Simulation summary

compound  symmetry  case  functional  remark  total magnetization of the cell [Bohr magnetons]  largest local spin magnetic moment μ_spin [Bohr magnetons]
LiAlSi2O6  C222  Hg substituting for Al, 1 in 4  optB88-vdW  -  1  0.214
In3Al3N5P  Cm, no. 8  neutral missing N atom (V(N)) (site 1 of 5), 36-atom cell  r²SCAN+rVV10  doubtful: the moment doesn't fit the electron count, so bands are partly filled on this k-mesh  0.563  0.049